We ran r2SCAN on Sr2PtIn6 (10-10) (space group P-3m1, No. 164) (5.7 Å film) and found that its mean distance to the nearest neighbour is 2.912 Å, its distance between the film's outermost nuclei is 3.550 Å and its shortest distance between two atoms is 2.723 Å.
When Ru4RhNi (11-20) (space group P3m1, No. 156) (4.0 Å film) is calculated with r2SCAN, the mean distance to the nearest neighbour is 2.431 Å, the distance between the film's outermost nuclei is 2.496 Å and the shortest distance between two atoms is 2.308 Å.
When Co2PdNi2 (110) (space group I4/mmm, No. 139) (5.4 Å film) is calculated with r2SCAN, the mean distance to the nearest neighbour is 2.445 Å, the distance between the film's outermost nuclei is 3.969 Å and the shortest distance between two atoms is 2.386 Å.
When a (100) film of CaPdAgSi2 (about 10 Å thick, with Au for the outermost Ag) is calculated with PBEsol, the mean distance to the nearest neighbour is 2.545 Å, the height between the outermost atoms is 8.864 Å and the distance from a replaced site to the nearest atom of the rest of the film is 2.424 Å.
We ran HSE06+D3 on an ultrathin sheet of Ga3TeSeS (space group Cm, No. 8) (2 layers) and found that its mean distance to the nearest neighbour is 2.432 Å, its height between the outermost atoms is 13.37 Å and its mean spacing of the layers is 8.417 Å.
When SrCoGe2O6 (001) (space group C2/c, No. 15) (7.9 Å film) is calculated with HSE06, the mean distance to the nearest neighbour is 1.828 Å, the distance between the film's outermost nuclei is 6.820 Å and the shortest distance between two atoms is 1.694 Å.
We ran r2SCAN on Hf6AlAs2 (10-10) (space group P-62m, No. 189) (18.8 Å film) and found that its mean distance to the nearest neighbour is 2.751 Å, its distance between the film's outermost nuclei is 17.15 Å and its shortest distance between two atoms is 2.654 Å.
We ran r2SCAN on the (100) surface of Nb3MoRu2 (space group Cmmm) (8.9 Å film) and found that its mean distance to the nearest neighbour is 2.675 Å, its distance between the film's outermost nuclei is 6.820 Å and its shortest distance between two atoms is 2.574 Å.
When Mn2FeAs (110) (space group F-43m, No. 216) (8.0 Å film) is calculated with PBEsol (remark: doubtful), the mean distance to the nearest neighbour is 2.381 Å, the distance between the film's outermost nuclei is 6.252 Å and the shortest distance between two atoms is 2.327 Å.
When Nb2Ni (100) (space group I4/mcm, No. 140) (6.2 Å film) is calculated with r2SCAN, the mean distance to the nearest neighbour is 2.513 Å, the distance between the film's outermost nuclei is 4.521 Å and the shortest distance between two atoms is 2.428 Å.
When LiMgBN2 (100) (space group I-4m2, No. 119) (15.1 Å film) is calculated with HSE06, the mean distance to the nearest neighbour is 1.618 Å, the distance between the film's outermost nuclei is 13.31 Å and the shortest distance between two atoms is 1.316 Å.
When Ca2Rh (100) (space group I4/mcm, No. 140) (10.4 Å film) is calculated with r2SCAN, the mean distance to the nearest neighbour is 2.765 Å, the distance between the film's outermost nuclei is 9.420 Å and the shortest distance between two atoms is 2.709 Å.